Relaxed structures from a DFT study of these cases:
- an O vacancy near the interface of amorphous HfO2 on amorphous InGaZn4O7
- an O vacancy with added NH near the interface of amorphous HfO2 on amorphous InGaZn4O7

They can include metastable forms and reference structures, such as a clean host or a free molecule. Learned potentials proposed many of the starting structures, and made any amorphous part.

A periodic cell (Ga11HHf40In11NO156Zn44, charge +6), relaxed in HSE06:
264
Lattice="11 0 0 0 11 0 0 0 26.5684" pbc="T T T"
O 4.394 8.639 0.039
O 2.978 6.369 0.506
O 0 7.081 0.609
In 1.457 2.552 0.9
O 6.747 8.98 0.937
O 9.721 9.477 0.964
Zn 0.117 10.82 1.112
Zn 7.333 7.134 1.223
O 1.904 10.013 1.152
O 6.169 5.574 1.279
Zn 2.845 8.351 1.315
O 1.226 4.516 1.403
O 5.17 0.006 1.549
Zn 5.929 1.817 1.454
In 7.965 10.492 1.634
Zn 4.376 5.934 1.901
O 10.841 1.576 2.032
Zn 3.3 0.056 2.12
Zn 10.182 7.835 2.264
O 7.774 1.403 2.363
O 2.599 1.833 2.48
O 5.326 3.289 2.519
Zn 5.496 9.139 2.535
O 8.873 4.089 2.664
Zn 6.896 4.36 2.67
O 4.166 7.782 2.733
Ga 9.273 2.334 2.792
O 8.42 7.205 2.844
Zn 1.432 5.136 3.181
O 3.415 5.403 3.561
O 7.025 9.893 3.605
Zn 0.959 1.81 3.748
In 3.713 3.19 3.728
O 0.073 6.437 3.691
O 10.257 9.1 3.955
O 3.962 10.496 3.964
In 9.035 5.62 4.139
Zn 5.755 0.197 4.371
O 1.705 3.498 4.413
Ga 3.617 7.062 4.449
Zn 8.197 8.592 4.447
O 9.939 1.816 4.507
O 2.158 8.292 4.538
O 7.075 4.814 4.59
Zn 10.122 10.881 4.71
Ga 0.389 7.869 4.81
O 5.008 2.033 5.01
O 1.258 0.24 5.09
Ga 2.712 9.966 5.138
Zn 6.371 3.305 5.469
O 5.017 7.362 5.591
O 8.242 7.105 5.713
Zn 0.999 4.578 5.911
O 10.012 4.862 5.884
Zn 6.475 6.116 5.962
Zn 9.539 2.966 6.102
O 8.914 10.371 6.137
O 2.295 5.975 6.287
O 5.995 10.79 6.388
O 0.064 7.841 6.608
Ga 1.18 1.237 6.664
Zn 4.664 1.257 6.744
Zn 5.367 8.919 6.674
O 7.742 2.342 6.755
O 3.258 9.397 6.844
Ga 7.671 0.438 6.932
O 0.408 2.851 6.943
O 5.437 4.501 6.891
Zn 3.712 5.186 7.306
In 9.456 6.434 7.325
Zn 10.151 9.465 7.336
O 2.862 1.03 7.392
Zn 1.964 7.521 7.524
O 0.257 0.083 7.789
O 7.75 5.351 8.139
O 6.373 8.208 8.301
In 6.632 3.551 8.395
Ga 2.627 10.331 8.397
O 5.256 1.946 8.509
Zn 0.647 3.757 8.705
O 7.744 0.163 8.756
O 2.629 3.967 8.777
O 10.747 5.493 8.767
O 3.553 6.752 8.758
O 9.407 8.279 8.766
O 1.589 8.87 8.957
Zn 3.349 2.209 9.17
Zn 4.629 8.244 9.296
Zn 5.816 0.408 9.524
Ga 0.283 0.797 9.495
O 4.249 10.139 9.493
In 6.712 6.343 9.594
O 2.098 0.65 9.826
In 7.709 9.212 9.755
O 10.79 2.475 9.919
O 5.355 4.796 10.141
In 3.297 5.341 10.23
In 10.936 8.753 10.224
Zn 8.261 1.282 10.399
O 7.337 3.003 10.414
Ga 10.222 5.768 10.452
O 10.255 10.694 10.485
O 6.034 7.95 10.795
O 8.4 6.042 10.924
O 4.101 1.864 11.115
O 6.95 10.85 11.098
O 0.446 6.997 11.243
In 3.409 10.832 11.332
Zn 5.561 3.2 11.38
O 8.871 8.729 11.505
Zn 8.347 4.188 11.615
O 10.377 4.481 11.81
Zn 10.805 2.58 11.88
O 2.372 4.405 11.881
O 3.724 6.87 12.036
O 1.736 9.732 11.953
O 9.113 1.508 12.232
Zn 9.257 10.491 12.182
Zn 2.726 2.556 12.339
Zn 2.105 7.907 12.287
Ga 5.183 7.963 12.427
Zn 8.268 7.254 12.556
O 4.665 9.785 12.686
Zn 0.335 5.834 12.912
Zn 6.419 10.695 12.94
Zn 3.638 5.223 13.079
O 1.016 1.772 13.234
O 5.005 3.875 13.261
Zn 0.834 10.737 13.296
O 7.994 4.016 13.505
O 6.422 6.996 13.463
O 6.507 1.506 13.714
Ga 8.228 2.203 13.719
O 3.486 1.31 13.834
O 9.716 6.587 13.905
O 10.145 9.916 13.869
O 1.525 7.274 14.015
Zn 6.413 4.954 14.152
O 7.085 9.529 14.443
O 0.855 4.578 14.53
Zn 10.84 8.186 14.508
Zn 3.996 10.309 14.678
Hf 4.991 2.239 14.832
O 4.256 8.347 14.806
O 9.117 1.328 15.046
O 2.8 5.325 14.996
O 1.889 10.56 15.081
Hf 1.836 1.602 15.227
N 1.666 4.782 15.385
Hf 8.745 10.253 15.432
Hf 6.185 7.91 15.494
Hf 8.981 5.923 15.672
O 3.169 2.922 15.81
H 10.898 3.344 15.752
O 6.995 6.023 15.825
Hf 2.701 7.435 15.873
O 4.977 0.581 16.023
O 5.494 3.879 15.972
O 8.744 8.024 16.044
O 0.188 2.515 16.136
O 8.491 3.982 16.214
O 0.805 8.078 16.327
O 10.312 9.975 16.637
O 4.633 6.723 16.698
O 7.775 0.368 16.79
Hf 8.997 2.131 17.046
Hf 3.655 4.529 17.036
O 6.073 9.005 17.142
Hf 1.321 10.08 17.093
O 3.003 8.937 17.209
O 1.784 1.005 17.292
O 10.082 6.084 17.297
Hf 6.826 4.479 17.527
O 2.451 6.088 17.645
Hf 10.172 8.071 17.702
Hf 6.032 0.087 17.78
O 10.213 3.548 18.194
O 10.171 1.012 18.312
O 7.451 2.748 18.282
Hf 4.537 8.052 18.365
Hf 0.78 2.385 18.511
O 2.509 3.607 18.505
O 4.999 4.431 18.482
O 7.782 5.787 18.633
O 0.416 9.477 18.808
O 8.783 8.763 18.999
O 4.781 9.945 18.955
O 5.043 1.476 19.053
O 7.476 0.29 19.303
Hf 9.615 5.163 19.334
O 0.32 7.044 19.409
Hf 1.914 5.726 19.687
Hf 9.375 10.728 19.716
O 5.746 7.467 19.869
O 3.107 7.614 19.884
Hf 4.225 3.13 19.965
O 0.35 4.559 20.346
O 0.807 1.901 20.419
O 8.816 3.756 20.537
Hf 7.649 7.851 20.461
Hf 4.399 0.029 20.568
Hf 7.349 2.053 20.571
Hf 1.125 8.697 20.553
O 2.439 10.272 20.588
O 3.116 4.553 20.832
O 9.022 6.517 20.917
O 9.187 1.315 20.952
O 5.893 3.529 20.962
O 10.896 10.291 21.146
O 3.369 1.67 21.186
O 8.301 9.568 21.422
O 6.131 0.623 21.479
Hf 10.403 2.973 21.587
Hf 4.484 7.489 21.687
Hf 1.636 0.656 21.928
O 2.126 6.59 21.865
O 4.742 9.55 21.854
O 10.945 7.976 22.19
O 6.566 7.915 22.297
O 4.899 5.679 22.4
O 7.481 2.543 22.688
Hf 9.682 6.349 22.832
Hf 6.533 10.113 22.787
O 10.889 1.233 22.902
O 1.434 3.374 22.866
Hf 2.954 4.685 22.872
Hf 6.341 4.186 22.953
O 10.03 4.4 23.03
Hf 9.915 9.949 22.969
O 1.601 9.745 23.088
O 7.76 5.723 23.242
O 3.679 7.878 23.521
O 4.473 3.449 23.564
Hf 1.564 7.711 23.551
O 8.276 10.918 23.609
O 8.923 8.144 23.799
O 2.318 1.034 23.865
O 5.725 0.606 24.248
Hf 7.062 7.269 24.374
O 2.414 5.818 24.525
Hf 0.607 2.389 24.557
O 10.955 6.726 24.563
O 6.174 9.045 24.581
Hf 7.669 1.567 24.67
O 10.737 9.735 24.835
Hf 4.049 1.932 24.905
O 7.258 3.714 24.924
Zn 9.2 4.046 24.896
O 9.551 2.096 24.951
O 5.584 6.093 25.126
Hf 1.882 10.408 25.212
Hf 3.915 7.186 25.414
O 2.003 8.358 25.436
O 2.426 2.968 25.642
O 0.029 4.097 25.624
O 3.687 0.097 25.806
Hf 9.936 8.149 25.815
O 8.242 7.081 26.017
O 0.815 0.924 26.091
Hf 5.572 10.268 26.144
O 7.316 0.435 26.347
O 5.263 2.6 26.306
Zn 6.006 4.421 26.281
Hf 1.123 5.655 26.3

A periodic cell (Ga11HHf40In11NO156Zn44, charge +5, net moment 1 μB), relaxed in HSE06:
264
Lattice="11 0 0 0 11 0 0 0 26.5684" pbc="T T T"
O 4.414 8.645 0.03
O 2.984 6.382 0.507
O 0.004 7.081 0.611
In 1.454 2.564 0.891
O 6.761 8.996 0.925
O 9.729 9.482 0.966
Zn 0.12 10.832 1.105
Zn 7.335 7.144 1.209
O 1.906 10.027 1.171
O 6.172 5.58 1.275
Zn 2.849 8.367 1.284
O 1.242 4.529 1.408
O 5.169 0.018 1.532
Zn 5.916 1.834 1.454
In 7.974 10.514 1.615
Zn 4.375 5.938 1.895
O 10.837 1.592 2.03
Zn 3.303 0.073 2.122
O 7.774 1.425 2.343
Zn 10.185 7.849 2.266
O 2.595 1.851 2.482
O 5.316 3.306 2.529
Zn 5.509 9.168 2.508
O 8.862 4.106 2.679
Zn 6.886 4.377 2.684
O 4.185 7.806 2.714
Ga 9.269 2.351 2.792
O 8.418 7.221 2.839
Zn 1.433 5.157 3.187
O 3.416 5.436 3.575
O 7.029 9.918 3.596
Zn 0.957 1.828 3.746
In 3.704 3.208 3.739
O 0.071 6.453 3.698
O 10.266 9.114 3.961
O 3.96 10.506 3.963
In 9.018 5.644 4.149
Zn 5.75 0.199 4.385
O 1.698 3.519 4.419
Ga 3.66 7.111 4.419
Zn 8.19 8.613 4.444
O 9.935 1.83 4.508
O 7.056 4.835 4.606
O 2.173 8.299 4.567
Zn 10.121 10.894 4.714
Ga 0.396 7.88 4.819
O 4.996 2.041 5.015
O 1.26 0.26 5.094
Ga 2.715 9.987 5.15
Zn 6.352 3.322 5.482
O 5.024 7.383 5.604
O 8.234 7.13 5.709
Zn 0.974 4.585 5.927
O 9.986 4.875 5.887
Zn 6.47 6.12 6.014
Zn 9.523 2.979 6.108
O 8.899 10.392 6.132
O 2.241 5.959 6.379
O 5.988 10.809 6.396
O 0.045 7.858 6.611
Ga 1.17 1.255 6.671
Zn 5.346 8.937 6.712
Zn 4.653 1.275 6.756
O 7.729 2.364 6.762
Ga 7.663 0.46 6.939
O 5.387 4.493 6.897
O 3.279 9.452 6.856
O 0.396 2.868 6.954
In 9.434 6.456 7.33
Zn 10.134 9.481 7.336
O 2.849 1.07 7.409
Zn 3.681 5.195 7.375
Zn 1.926 7.505 7.575
O 0.228 0.106 7.779
O 7.673 5.415 8.099
O 6.346 8.244 8.339
In 6.595 3.587 8.414
Ga 2.629 10.353 8.417
O 5.243 1.96 8.524
Zn 0.631 3.776 8.724
O 7.735 0.181 8.761
O 10.689 5.487 8.77
O 3.545 6.78 8.809
O 9.388 8.295 8.761
O 2.604 4.007 8.87
O 1.567 8.896 8.943
Zn 3.329 2.238 9.187
Zn 4.616 8.271 9.368
Zn 5.809 0.419 9.528
Ga 0.265 0.804 9.49
O 4.234 10.169 9.53
In 6.695 6.375 9.628
O 2.076 0.663 9.828
In 7.699 9.23 9.774
O 10.757 2.477 9.912
O 5.349 4.806 10.122
In 10.921 8.76 10.226
In 3.305 5.39 10.317
Zn 8.252 1.303 10.399
O 7.335 3.029 10.419
Ga 10.209 5.782 10.469
O 10.234 10.701 10.478
O 6.03 7.975 10.85
O 8.389 6.034 10.925
O 4.051 1.931 11.116
O 6.943 10.866 11.104
O 0.474 6.993 11.193
Zn 5.559 3.222 11.385
In 3.396 10.899 11.372
O 8.878 8.722 11.499
Zn 8.35 4.194 11.649
O 10.394 4.476 11.81
Zn 10.784 2.564 11.872
O 1.726 9.753 11.929
O 2.323 4.518 11.995
O 3.747 6.871 12.03
O 9.098 1.508 12.233
Zn 2.14 7.939 12.235
Zn 9.246 10.492 12.182
Zn 2.719 2.655 12.383
Ga 5.18 7.971 12.509
Zn 8.294 7.243 12.578
O 4.647 9.819 12.708
Zn 0.583 5.715 12.817
Zn 6.419 10.692 12.951
O 0.981 1.781 13.235
O 5.016 3.854 13.221
Zn 3.642 5.279 13.257
Zn 0.823 10.74 13.287
O 8.023 4.016 13.54
O 6.454 6.967 13.482
O 6.525 1.499 13.725
Ga 8.243 2.199 13.743
O 3.454 1.366 13.792
O 9.733 6.556 13.849
O 10.147 9.894 13.849
O 1.537 7.227 13.916
Zn 6.401 4.922 14.165
Zn 10.839 8.122 14.421
O 7.09 9.518 14.427
N 1.158 4.584 14.648
O 4.309 8.267 14.736
Zn 4.009 10.237 14.712
Hf 4.982 2.229 14.803
O 9.154 1.312 15.044
O 1.914 10.562 15.026
O 3.092 5.404 15.077
Hf 1.828 1.61 15.21
Hf 8.752 10.231 15.417
O 0.425 4.943 15.47
Hf 6.223 7.872 15.521
Hf 9.012 5.883 15.622
O 3.169 2.87 15.848
O 7.038 5.988 15.841
Hf 2.695 7.295 15.762
O 5.544 3.838 15.937
O 4.96 0.545 15.975
O 8.73 8.015 16.001
O 0.195 2.472 16.216
H 10.999 3.409 16.156
O 8.52 3.965 16.237
O 0.789 8.01 16.243
O 10.322 9.954 16.615
O 7.769 0.373 16.762
O 4.722 6.736 16.756
Hf 3.652 4.533 16.91
Hf 1.358 10.004 17.016
Hf 9 2.115 17.051
O 3.018 8.872 17.119
O 6.093 9.026 17.135
O 1.806 0.927 17.282
O 9.945 6.09 17.358
Hf 6.824 4.495 17.541
O 2.391 6.024 17.559
Hf 6.022 0.085 17.746
Hf 10.17 8.063 17.667
O 10.264 3.535 18.219
O 10.148 0.979 18.326
O 7.465 2.755 18.297
Hf 4.516 8.062 18.326
O 4.983 4.401 18.431
Hf 0.801 2.301 18.493
O 2.46 3.618 18.492
O 7.711 5.771 18.751
O 0.468 9.426 18.756
O 4.725 9.975 18.9
O 5.063 1.482 19.043
O 8.791 8.73 18.989
O 7.46 0.268 19.281
Hf 9.61 5.16 19.339
O 0.316 6.994 19.372
Hf 1.905 5.655 19.583
Hf 9.347 10.701 19.719
O 3.066 7.56 19.807
Hf 4.218 3.14 19.914
O 5.706 7.494 19.876
O 0.801 1.882 20.422
O 0.327 4.582 20.399
Hf 7.631 7.797 20.431
Hf 4.402 0.024 20.544
Hf 7.337 2.047 20.538
O 8.805 3.735 20.541
Hf 1.133 8.643 20.504
O 2.451 10.216 20.619
O 3.117 4.569 20.807
O 9.167 1.291 20.948
O 9.04 6.506 20.929
O 5.876 3.518 20.95
O 3.353 1.655 21.141
O 10.898 10.251 21.121
O 8.293 9.536 21.4
O 6.131 0.61 21.466
Hf 10.395 2.962 21.569
Hf 4.437 7.473 21.662
O 4.759 9.528 21.816
Hf 1.637 0.633 21.913
O 2.227 6.645 21.888
O 10.983 7.937 22.176
O 6.578 7.894 22.288
O 4.912 5.683 22.392
O 7.475 2.533 22.674
Hf 6.546 10.082 22.748
Hf 9.705 6.321 22.826
O 10.899 1.23 22.889
O 1.455 3.397 22.872
Hf 6.346 4.176 22.934
Hf 2.971 4.699 22.852
O 10.039 4.367 23.048
Hf 9.927 9.922 22.953
O 1.573 9.761 23.125
O 7.777 5.7 23.239
O 3.707 7.914 23.539
O 4.479 3.453 23.557
Hf 1.586 7.721 23.556
O 8.287 10.9 23.58
O 2.326 1.046 23.849
O 8.946 8.122 23.779
O 5.726 0.61 24.244
Hf 7.07 7.263 24.342
Hf 0.614 2.405 24.535
O 2.433 5.825 24.524
Hf 7.682 1.553 24.634
O 10.975 6.723 24.566
O 6.204 9.051 24.567
O 10.718 9.737 24.84
Hf 4.051 1.936 24.895
O 9.559 2.092 24.935
O 7.254 3.697 24.919
Zn 9.196 4.037 24.905
O 5.598 6.095 25.122
Hf 1.876 10.42 25.2
Hf 3.933 7.189 25.407
O 2.01 8.371 25.448
O 2.426 2.972 25.637
O 0.029 4.098 25.639
O 3.686 0.098 25.794
Hf 9.942 8.142 25.809
O 8.243 7.085 26.004
O 0.814 0.934 26.084
Hf 5.58 10.279 26.117
O 7.324 0.44 26.327
O 5.239 2.615 26.316
Zn 6.01 4.423 26.271
Hf 1.132 5.66 26.295

A periodic cell (Ga11HHf40In11NO156Zn44, charge +5, net moment 1 μB), relaxed in HSE06:
264
Lattice="11 0 0 0 11 0 0 0 26.5684" pbc="T T T"
O 4.41 8.632 0.002
O 2.991 6.379 0.496
O 0.01 7.082 0.604
In 1.463 2.553 0.889
O 6.759 8.988 0.919
O 9.731 9.479 0.96
Zn 0.131 10.822 1.098
Zn 7.333 7.138 1.218
O 1.912 10.01 1.169
O 6.176 5.57 1.276
Zn 2.858 8.355 1.27
O 1.25 4.52 1.404
O 5.167 0.009 1.522
Zn 5.915 1.825 1.451
In 7.976 10.507 1.61
Zn 4.376 5.928 1.886
O 10.841 1.586 2.024
Zn 3.302 0.061 2.119
O 7.775 1.42 2.336
Zn 10.188 7.843 2.262
O 2.597 1.841 2.483
O 5.31 3.297 2.523
Zn 5.512 9.169 2.508
O 8.86 4.099 2.683
Zn 6.883 4.363 2.686
O 4.193 7.801 2.701
Ga 9.272 2.344 2.788
O 8.421 7.219 2.841
Zn 1.432 5.151 3.185
O 3.416 5.436 3.572
O 7.032 9.916 3.592
Zn 0.957 1.821 3.744
In 3.703 3.204 3.74
O 0.071 6.446 3.697
O 10.271 9.107 3.958
O 3.963 10.495 3.959
In 9.013 5.639 4.151
Zn 5.75 0.195 4.387
O 1.695 3.515 4.416
Ga 3.671 7.116 4.404
Zn 8.192 8.612 4.448
O 9.937 1.823 4.505
O 7.047 4.829 4.607
O 2.177 8.29 4.573
Zn 10.124 10.887 4.713
Ga 0.398 7.873 4.82
O 4.991 2.038 5.018
O 1.263 0.256 5.095
Ga 2.718 9.982 5.151
Zn 6.345 3.319 5.491
O 5.023 7.385 5.598
O 8.225 7.123 5.71
Zn 0.966 4.574 5.928
O 9.978 4.868 5.887
Zn 6.46 6.117 6.011
Zn 9.519 2.972 6.106
O 8.898 10.383 6.127
O 2.224 5.935 6.417
O 5.989 10.807 6.393
O 0.035 7.85 6.609
Ga 1.167 1.251 6.673
Zn 5.341 8.935 6.714
Zn 4.646 1.266 6.758
O 7.726 2.358 6.761
Ga 7.663 0.454 6.935
O 5.38 4.494 6.909
O 3.294 9.47 6.855
O 0.39 2.864 6.957
In 9.424 6.451 7.331
Zn 10.132 9.477 7.338
O 2.842 1.076 7.417
Zn 3.674 5.187 7.41
Zn 1.892 7.467 7.607
O 0.219 0.105 7.78
O 7.672 5.403 8.11
O 6.337 8.236 8.339
In 6.589 3.578 8.419
Ga 2.628 10.347 8.417
O 5.235 1.952 8.526
Zn 0.627 3.777 8.728
O 7.734 0.174 8.756
O 10.694 5.495 8.768
O 3.529 6.766 8.841
O 9.385 8.293 8.763
O 2.596 4.005 8.913
O 1.557 8.892 8.936
Zn 3.324 2.231 9.197
Zn 4.605 8.262 9.37
Zn 5.806 0.41 9.524
Ga 0.264 0.804 9.491
O 4.229 10.162 9.532
In 6.683 6.365 9.63
O 2.073 0.65 9.831
In 7.693 9.223 9.774
O 10.76 2.477 9.917
O 5.337 4.801 10.143
In 10.917 8.763 10.231
Zn 8.251 1.295 10.396
O 7.324 3.019 10.418
In 3.292 5.382 10.365
Ga 10.207 5.786 10.467
O 10.232 10.703 10.479
O 6.022 7.966 10.848
O 8.386 6.044 10.923
O 4.038 1.932 11.126
O 6.938 10.862 11.096
O 0.463 6.998 11.204
Zn 5.551 3.215 11.403
In 3.394 10.893 11.377
O 8.874 8.73 11.501
Zn 8.345 4.195 11.628
O 10.377 4.477 11.804
Zn 10.787 2.569 11.879
O 1.724 9.742 11.936
O 2.277 4.515 12.064
O 3.74 6.857 12.052
O 9.095 1.51 12.228
Zn 2.128 7.925 12.248
Zn 9.252 10.495 12.188
Zn 2.715 2.645 12.4
Ga 5.175 7.966 12.509
Zn 8.281 7.256 12.574
O 4.65 9.808 12.698
Zn 0.498 5.739 12.862
Zn 6.417 10.69 12.945
O 0.992 1.781 13.24
O 4.989 3.865 13.236
Zn 3.588 5.278 13.305
Zn 0.831 10.741 13.294
O 8.003 4.024 13.518
O 6.454 6.982 13.483
O 6.492 1.513 13.688
Ga 8.209 2.204 13.719
O 3.472 1.32 13.794
O 9.74 6.575 13.854
O 1.548 7.203 13.935
O 10.155 9.892 13.853
Zn 6.384 4.947 14.131
Zn 10.87 8.137 14.441
O 7.095 9.534 14.426
Zn 4.026 10.261 14.704
Hf 4.976 2.24 14.812
O 0.633 4.627 14.812
O 4.308 8.297 14.754
O 9.098 1.308 15.027
O 1.918 10.542 15.04
Hf 1.854 1.591 15.215
O 3.203 5.471 15.153
Hf 8.747 10.236 15.414
H 10.805 3.147 15.63
Hf 9.002 5.875 15.603
Hf 6.236 7.871 15.552
N 1.194 5.101 15.715
O 3.149 2.93 15.784
O 7.035 5.963 15.807
Hf 2.735 7.341 15.785
O 4.962 0.562 15.995
O 5.54 3.822 15.971
O 8.709 7.992 16.021
O 0.162 2.403 16.116
O 8.531 3.947 16.202
O 0.826 8.043 16.262
O 10.322 9.939 16.609
O 7.776 0.353 16.781
O 4.812 6.778 16.753
Hf 8.995 2.104 17.047
Hf 3.674 4.553 16.956
Hf 1.357 10.036 17.033
O 10.086 6.058 17.248
O 3.031 8.92 17.157
O 6.088 9.029 17.152
O 1.806 0.97 17.275
Hf 6.843 4.491 17.519
Hf 10.191 8.046 17.646
Hf 6.022 0.05 17.755
O 2.65 6.183 17.776
O 10.246 3.532 18.175
O 10.176 0.989 18.305
O 7.479 2.761 18.295
O 5.031 4.404 18.449
Hf 4.464 8.007 18.358
Hf 0.805 2.359 18.485
O 2.49 3.627 18.474
O 7.803 5.805 18.645
O 0.455 9.44 18.759
O 5.059 1.455 19.039
O 8.814 8.746 18.965
O 4.768 9.921 18.955
O 7.478 0.28 19.281
Hf 9.65 5.154 19.302
O 0.318 7.006 19.374
Hf 1.932 5.702 19.724
Hf 9.367 10.716 19.693
Hf 4.245 3.127 19.906
O 5.748 7.458 19.852
O 3.085 7.623 20.011
O 0.35 4.533 20.347
O 0.811 1.894 20.401
Hf 7.67 7.82 20.393
Hf 7.358 2.053 20.534
O 8.827 3.753 20.517
Hf 1.127 8.702 20.508
Hf 4.414 0.022 20.554
O 2.446 10.271 20.582
O 3.161 4.53 20.824
O 9.188 1.306 20.934
O 5.898 3.517 20.946
O 9.041 6.504 20.902
O 10.908 10.295 21.106
O 3.377 1.666 21.153
O 8.317 9.546 21.389
O 6.155 0.616 21.461
Hf 10.401 2.965 21.563
Hf 4.577 7.502 21.68
Hf 1.649 0.664 21.899
O 1.982 6.42 21.918
O 4.76 9.561 21.871
O 10.944 7.995 22.169
O 6.602 7.902 22.264
O 4.908 5.678 22.402
O 7.497 2.541 22.672
Hf 9.698 6.338 22.805
Hf 6.574 10.106 22.75
O 10.896 1.206 22.892
O 1.44 3.342 22.852
Hf 6.341 4.174 22.931
Hf 2.936 4.676 22.854
Hf 9.951 9.948 22.941
O 10.041 4.387 23.022
O 1.586 9.741 23.081
O 7.776 5.713 23.235
Hf 1.558 7.686 23.524
O 3.655 7.845 23.472
O 4.489 3.438 23.557
O 8.301 10.91 23.587
O 2.332 1.028 23.846
O 8.94 8.133 23.789
O 5.743 0.606 24.238
Hf 7.088 7.262 24.364
Hf 0.613 2.378 24.541
O 2.428 5.798 24.541
O 6.185 9.036 24.546
Hf 7.684 1.561 24.641
O 10.962 6.718 24.556
O 10.74 9.736 24.829
Hf 4.059 1.928 24.89
O 9.564 2.093 24.938
O 7.265 3.704 24.916
Zn 9.209 4.042 24.877
O 5.6 6.097 25.123
Hf 1.885 10.401 25.172
Hf 3.919 7.176 25.38
O 2.011 8.353 25.412
O 2.431 2.957 25.631
O 0.039 4.089 25.624
O 3.694 0.082 25.779
Hf 9.948 8.147 25.802
O 8.251 7.083 26.017
O 0.827 0.914 26.079
Hf 5.582 10.266 26.11
O 7.329 0.428 26.323
O 5.255 2.604 26.307
Zn 6.017 4.419 26.268
Hf 1.132 5.652 26.293
